{"compound": "HCl-treated Si(111) (starting termination of one H per top Si, uptake of 0.9 HCl per nm²)", "system": "recoil ejection of H from the surface, kick along the outward normal to the H atom, which has 1 H-Si bond to the surface and is outermost, 1.15 nm² cell at 0 K", "method": "r²SCAN molecular dynamics", "remark": "not checked against measurements", "estimated residual outward kinetic energy of H after escape, for a recoil energy of 3.593 eV [eV]": 0.08, "estimated residual outward kinetic energy of H after escape, for a recoil energy of 5.137 eV [eV]": 1.66}